Computed values

rev-vdW-DF2 run on otherwise H-covered Si(110), band of the bend of SiH bonded to three Si (6 modes per cell) at the reacting site after the step AsH3(g) → AsH2* + H* (at two bonded surface atoms (bare Si and bare Si)), 1.3 nm² cell (remark: the product may have lower forms) finished: harmonic wavenumber (intensity-weighted mean) = 609 cm-1
rev-vdW-DF2 run on SiO2 (amorphous, surface OH: 4.1 nm⁻²), band of the C-C stretch of CH bonded to two C and Hf (the higher in wavenumber of 2 such; 2 modes per cell) at the reacting site after the step O-H* + O-Hf(C5H5)(NMe2)2* → (O)2Hf(C5H5)(NMe2)* + HNMe2 (earlier: HfCp(NMe2)3 binds at O-H and loses NMe2 as HNMe2), simulation cell of 1.5 nm² (remark: such values missed their lab check in r2SCAN+rVV10; one small patch, and a learned potential made the glass; the product may have lower forms) finished: harmonic wavenumber (intensity-weighted mean) = 1359 cm-1